DFT results

F on O's site next to a vacancy of O in monoclinic HfO2 (P21/c) (on the O site with 4 Hf neighbours at a mean 2.20 Å and the O site with 3 Hf neighbours at a mean 2.08 Å, net spin 1 μB at charge +2 and 0 μB at charge +1, in a metastable form at charge +2) was studied in DD-r2SCAN (remark: the pair isn't bound at some charges), where its ΔQ (+2/+1) equals 2.90 amu^½ Å and its maximum ionic displacement between the +2 and +1 charge states equals 0.10 Å.